Simulation summary

When Sn(110)/Ni2B(211), fit 3 is calculated with r²SCAN+rVV10, the interfacial work of separation is 2.54 J/m2, the shortest film–substrate distance is 2.44 Å and the work function of Sn minus that of Ni2B is -0.779 eV.